Computed values

## TiPt$_{2}$S$_{2}$Se$_{4}$ (P3m1), selenium-site arsenic (As$_{Se}$) (site 4 of 4), 6.25% As
optB88-vdW results
density of states within about 0.4 eV of the Fermi energy: 0.362 states/eV per atom